* RuO4 on bare beta-Ga2O3(010), adsorbed without dissociation, 0.73/nm²: r²SCAN+rVV10 (remark: not checked against measurements; the gap nearly closes, so it's sensitive to the cell and method; the surface is metastable, as it has a lower form) adsorption energy (negative if bound) -1.91 eV
* hydrogen interstitial (H_i) in amorphous In-Sn oxide with In:Sn = 5:1, 155-atom cell, configuration 6: HISS (remark: a learned potential made the glass; not checked against measurements) depth of the (+1/-1) level below the conduction band edge with each charge state at its most stable site and only the hydride counted at -1 -1.18 eV, energy of the conduction band minimum relative to the (+1/-1) transition level, between each charge state's most favourable site -1.05 eV
* C (Fd-3m), Cr on C's site, charge -1, spin 1/2, about D2d symmetry, nucleus: C with 4 C at 1.54 to 1.56 Å, 2.95 Å from the atom with the most spin, mean of 8 alike: DFT-HSE06 carbon-13 contact hyperfine coupling -1.42 MHz, ¹³C anisotropic hyperfine parameter b (A∥ = a + 2b) 0.78 MHz, Voronoi spin population of the atom -0.001 electrons, Np↑ − Np↓ in the atom's PAW sphere -0.001 electrons
* cubic Ir (Fm-3m, cubic), Si_Ir–O_Ir pair (with O off-center), cell with 108 lattice sites, actual separation 4.26 Å, nominal site separation 4.72 Å, 1 bridging host atom, O 3-fold coordinated to Ir: PBEsol on rescaled r²SCAN geometries (remark: the same calculation in r2SCAN missed its lab check on indium's pairs in Cu and Ag; may include binding to the vacancy beside O; the interaction reaches far, so further shells and periodic images may matter) binding energy Eb (positive values indicate an attractive interaction) 0.083 eV
* the reaction CH3CCH* → CH2CCH* + H* on Al/Cu-terminated θ-CuAl2(101): rev-vdW-DF2 transition-state C–H bond length for the bond being broken 2.00 Å, absolute value of the transition-state imaginary frequency, frozen slab 624 cm-1, Q_ads^TS (Bader, net) -2.03 e, ZPVE correction to the forward barrier height -0.19 eV
* WSe2, knocked-on tungsten atom, 2H polytype, 6-fold Se-coordinated, 150-atom supercell at 0 K, r2SCAN+rVV10 lattice constants, recoil along [-1 0.5 0.5 0.29], 24° from the nearest bond direction, impact parameter 1.0 Å to the Se atom 2.3 Å ahead: r²SCAN molecular dynamics maximum excursion d_max of the primary knock-on atom (PKA) following a recoil of 29.7 eV 3.90 Å, maximum excursion d_max of the primary knock-on atom (PKA) following a recoil of 32.6 eV 4.07 Å, maximum excursion d_max of the primary knock-on atom (PKA) following a recoil of 35.7 eV 6.02 Å
* 2H-MoSe2 (P63/mmc), Er on Mo's site: DFT-HSE06 (remark: not checked against measurements) q_max (stable charge states) 0.00 e
* B-Nb2O5 (C2/c, monoclinic), lanthanum replacing niobium: DD-RSH-CAM nearest-neighbour La–O distance, charge state -2 2.20 Å, La dopant offset from the lattice site at q = -2 0.22 Å
* H-terminated Si(111) (one H per surface Si atom), etch step (*Si)2SiI2 → the surface without it + SiI2(g) (SiI2 leaving; once the site has reacted with 1 HI), 1.15 nm² surface cell: HSE06-D3(BJ)//r²SCAN+rVV10 (remark: not checked against measurements; the product is barely a minimum) reaction energy to the adsorbed final state, before desorption 2.47 eV
* amorphous InGaO_x (In/Ga = 1/5), Ga atom (bonded to 4 O; 1.38 Å from the defect) at an O vacancy (charge +2; the missing O was bonded to 3 Ga; nearest metals Ga at 1.4 Å, Ga at 2.2 Å, Ga at 2.4 Å, Ga at 3.4 Å and Ga at 3.5 Å): DFT-r2SCAN (remark: not checked against measurements; a learned potential made the glass; the structure isn't a minimum in HSE06; includes a lasting rearrangement of the glass; without the cell's charged background, about 0.2 eV higher per unit of positive charge; with the core hole its sign may differ) initial-state Ga 1s core-level shift (CLS) from the mean Ga binding energy in the defect-free film 0.26 eV, initial-state Ga 1s core-level binding energy shift relative to the same atom in the defect-free structure 0.09 eV
* amorphous SiO2 with 4.1 OH groups/nm², Sn atom (in Cl2Sn; bonded to 2 Cl, and to 2 O of the surface) of the adsorbed product of the step O-H* + O-SnCl3* → (O)2SnCl2* + HCl (earlier: SnCl4 binds at O-H and loses Cl as HCl), surface concentration Γ = 0.69 nm⁻²: PBEsol ΔSCF on r²SCAN+rVV10 geometries (remark: not checked against measurements; one small patch, and a learned potential made the glass; the surface is metastable, as it has a lower form; the product may have lower forms) Sn 3d5/2 XPS peak shift in binding energy, referenced to Sn with 4 bonded Cl neighbours in SnCl4 vapour -0.92 eV
* amorphous In-Ga-Zn oxide (In:Ga:Zn = 3:2:1), O atom (bonded to 2 In and 1 Ga; 3.25 Å from the defect) at an O vacancy (charge 0; the missing O was bonded to 1 In and 2 Ga; nearest metals In at 1.7 Å, Ga at 1.8 Å, Ga at 2.6 Å, Ga at 3.1 Å and In at 3.8 Å): DFT-r2SCAN (remark: such values missed their lab check; a learned potential made the glass) ¹⁷O quadrupole coupling constant (C_Q) 4.76 MHz, asymmetry ηQ of the quadrupole coupling tensor 0.56
* cubic Y2O3 (Ia-3), Ni on Y's site, on the Y site with 6 O neighbours at a mean 2.28 Å, net spin 2 μB at charge -1 and 1 μB at charge -2, in a metastable form at charge -1: DFT-r2SCAN (remark: one vibration describes it poorly; from an extrapolated curve; such barriers missed their lab check, and real ones can be far lower) Marcus activation energy for electron capture by the defect in charge state -1 0.05 eV
* 3C-SiC(001)-2×1 with H on all other surface sites, reaction SiHCl3(g) → SiHCl2* + Cl* (dissociative adsorption) at the two atoms of one dimer (bare Si and bare Si), 1.52 nm² surface cell: transition-state theory on r²SCAN+rVV10 (remark: this method missed its lab check on barriers) log10 r (r in s⁻¹ per free site), from the gas phase at 1 Torr and 1100 °C 2.7, log10 r (r in s⁻¹ per free site), from the gas phase at 1 Torr and 1350 °C 2.5, log10 r (r in s⁻¹ per free site), from the gas phase at 1 Torr and 1600 °C 2.5
* cubic CdTe (F-43m, cubic), fully relaxed (001)[100] shear deformation: RPBE (remark: the same calculation in r2SCAN missed its lab check) ideal shear strength (first maximum of the true stress) 4.61 GPa
* second intermediate in the aqueous cleavage of the Ge-O bond of Ge(OH)3-OSiH3 (a cluster model of SiGe's oxide) by oxalic acid, 3 further explicit waters, etchant at 1 mol/L, associative path; at this point: adduct: ωB97M-V/SMD//B3LYP-D4 Ge–O(leaving group) Wiberg bond index 0.71, central Ge atomic charge (IAO) 1.74 e, IAO charge on the leaving O -0.98 e
* cubic Sc2O3, interstitial gallium (Ga_i) diffusion, path: the lowest for long-range travel, charge +3: DFT-PBEsol (remark: not checked against measurements) diffusion energy barrier 1.44 eV, activation volume for migration (positive when the barrier increases with pressure) 6.1 Å³, biaxial strain sensitivity of the activation energy for migration, (001) plane, tension positive, signed minimum over orientations -137 meV/%, rate of change of the diffusion barrier with equibiaxial tensile strain in the (001) plane, highest value over orientations -32 meV/%, lower limit over orientations of the slope of hopping barrier versus tensile strain, uniaxial loading along [110] -103 meV/%, upper limit over orientations of the slope of hopping barrier versus tensile strain, uniaxial loading along [110] 45 meV/%
* orthorhombic HfO2 (Pca2_1, orthorhombic), fluorine-titanium pair (F_O–Ti_Hf), charge 0, spin 1/2, on the O site with 3 Hf at a mean 2.10 Å, about C1 symmetry, nucleus: O with 1 Ti at 2.09 Å and 3 Hf at 2.11 to 2.22 Å, 2.09 Å from the atom with the most spin: DFT-HSE06 (remark: the electron may be partly the host's own) principal component of A(¹⁷O) with the smallest absolute value -4.13 MHz, principal component of A(¹⁷O) with the second-largest magnitude 4.14 MHz, oxygen-17 hyperfine interaction tensor eigenvalue farthest from zero 5.10 MHz, A_iso^core(¹⁷O) 0.93 MHz
* GaN(10-10) whose top Ga and N atoms carry one OH and one H respectively, after adsorbing 2.0 HF per nm², 0.99 nm² surface cell: r²SCAN+rVV10 (remark: a rebuilt layer, which a real surface needn't reach) mean net Bader charge before modification, lifted surface N atoms bonded to 1 added H atoms -1.51 e, mean q_Bader(N) after modification, lifted surface N bonded to 1 added H atoms -1.22 e
* aqueous cleavage of the Si-Si bond of SiHF-Si on an edge of a ten-atom silicon cage capped with H, as on a (100) face (a cluster model of silicon), by water (helped by NH3), plus 3 explicit H2O, etchant conc. 1 M, proceeding associatively: LC-ωPBE-D3(BJ)/SMD//B3LYP-D4 (remark: this method missed its lab check) effective activation Gibbs energy at 25 °C (maximum rise above the lowest preceding minimum, reactants included) 46.8 kJ mol⁻¹, per-bond log10 TST rate (rate in s⁻¹) for 1 M etchant at T = 25 °C 4.6
* hexagonal La2O3 (P-3m1, trigonal), indium replacing lanthanum: DFT-HSE06 (remark: r2SCAN misplaces the host's 4f levels; the carriers may be the host's own; a charge may not be stable; the host's gap may be too narrow) (+2/0) charge transition level above the VBM 1.20 eV, (+2/0) charge transition level below the CBM 4.03 eV
* alpha-Al2O3, beryllium replacing aluminum, total magnetization (μB): 2 for q = +1, 1 for q = 0: DFT-HSE06 (remark: from an extrapolated curve; such values missed their lab check) energy released on relaxing charge state +1 from the equilibrium geometry of charge state 0 to its own 1.18 eV, Huang–Rhys factor in charge state +1, starting from the geometry of charge state 0 17
* amorphous InZnO_x (In/Zn = 1/2), O atom (neighbours Zn at 1.94 Å (which has 4 O), In at 2.10 Å (5 O), Zn at 2.15 Å (4 O), Zn at 2.18 Å (5 O), Zn at 2.26 Å (5 O)), sample 5, generated by quenching, no defect introduced, smeared by 1 eV, energy axis anchored to the peak position measured for ZnO: r²SCAN with half a core hole (remark: such values missed their lab check; a learned potential made the glass) O K-edge absorption threshold (taken at a cross-section of 0.25 Mb) 531.60 eV, E_centroid (O K-edge XAS, 528–548 eV) 538.75 eV, O K-edge XAS peak position (1st of 3 peaks) 534.3 eV, O K-edge XAS peak position (peak 2 of 3) 537.4 eV, O K-edge XANES peak position (peak 3 of 3) 541.1 eV
* zircon-type HfSiO4, lanthanum-phosphorus pair (La_Hf–P_Si), global-minimum configuration found for each charge state: DFT-HSE06 (remark: not checked against measurements) relaxation volume ΔV_rel of the 0 charge state 15.9 Å³, slope of the defect formation energy versus biaxial strain in the (001) plane (tensile positive) for charge state 0 -363 meV/%, minimum ∂E_form/∂ε over orientations, uniaxial tension along [100] with lateral relaxation, charge state 0 -175 meV/%, rate of change of the formation energy with uniaxial-stress tensile strain along [100], q = 0, highest value over orientations -170 meV/%